Simulation summary

[r2SCAN+rVV10] NiGaTe2 (I-42d): K_0 = 58 GPa
[DFT-r2SCAN] monoclinic Pt₂Sr₅Zn₅ (No. 12): formation energy = -0.5 eV atom⁻¹
[DFT-r2SCAN] Y2Pt6Ge (C2/m): electronic density of states at the Fermi level N(E_F) = 0.36 per eV per atom
[DFT-r2SCAN] orthorhombic GaIn₆Sn₅ (No. 71): Ga 4p orbital occupancy per atom = 2.0, centroid of the occupied Ga 4p PDOS (E_F = 0) = -3.47 eV, Sn 5s orbital occupancy per atom = 1.5, centroid of the occupied Sn 5s PDOS (E_F = 0) = -6.69 eV, Sn 5p orbital occupancy per atom = 2.4, centroid of the occupied Sn 5p PDOS (E_F = 0) = -3.09 eV
[r2SCAN+SOC] Cs3Sr2SnBr9 (P-3m1): r²SCAN bandgap including SOC = 3.58 eV
[r2SCAN+rVV10 shifted to the HSE06 gap] monoclinic C₁₃H₁₆O₂ (No. 4): refractive index at 589 nm in a direction 18° from the a axis = 1.62, refractive index n_b at 589 nm = 1.63, refractive index at 589 nm at 37° to the c axis = 1.79
[DFT-r2SCAN] LaAg3Ti4O12 (Im-3): imaginary part of the interband dielectric function at 3 eV = 4.8, imaginary part of the interband dielectric function at 5 eV = 5.4
[DFT-r2SCAN] Ca3Ir4Ga7 (C2/m): average Bader charge of Ca = 1.39 e, average Bader charge of Ir = -1.50 e, average Bader charge of Ga = 0.26 e
[r2SCAN+rVV10] Cs4P3 (Cmcm): Cs 5p orbital occupancy per atom = 5.9, occupied Cs 5p band center relative to the valence band maximum = -10.09 eV, P 3p orbital occupancy per atom = 4.1, occupied P 3p band center relative to the valence band maximum = -2.22 eV
[DFT-r2SCAN] tetragonal Au₃In (No. 139): real dielectric function ε_1(633 nm) = -18, Im(ε) at 633 nm = 13
[r2SCAN+rVV10 shifted to the HSE06 gap] CsRb2Ba2Br7 (Imm2): zero-frequency electronic refractive index = 1.62, electronic contribution to the dielectric constant = 2.64, n(589 nm) = 1.65, optical birefringence (λ → ∞) = 0.005, Δn at 589 nm = 0.006, Abbe value = 34
[r2SCAN+rVV10] monoclinic AcCl₆K₂Rb (No. 14): formation energy = -2.5 eV atom⁻¹
[r2SCAN+U] ZnCrSF5 (P1): Curie temperature = 1.2 K, mean-field ordering temperature = 14 K, asymptotic Curie temperature = -12 K, bandwidth of spin-wave excitations = 2.5 meV
[DFT-r2SCAN] tetragonal Pd₅SSc (No. 123): scandium 3d density of states at the Fermi energy per eV per scandium atom = 0.38, palladium 4d density of states at the Fermi energy per eV per palladium atom = 0.40, sulfur 3p density of states at the Fermi energy per eV per sulfur atom = 0.72
[DFT-r2SCAN] monoclinic Pt₂Rh₃Ru₄ (No. 12): real dielectric function ε_1(633 nm) = -34, Im(ε) at 633 nm = 40
[DFT-r2SCAN] hexagonal C₂GaSbTi₄ (No. 187): CIELAB lightness L* = 76, CIELAB a* (+ red, − green) = 1, CIE b* = 11, chroma in the CIE L*a*b* colour space = 11